Compound  System  Functional  Remark  Segregation energy (from the interior of Si) [eV]  Segregation energy (from the interior of PtSi) [eV]  Partition energy (inside PtSi less inside Si) [eV]
(110)-oriented PtSi contact on (111)-oriented silicon, with arsenic substituted for silicon at the interface  1.3 x 10^14 cm^-2  r2SCAN meta-GGA  a nearly equal site gives another shift; an idealized interface; this method failed its lab check  -0.46  -1.10  0.64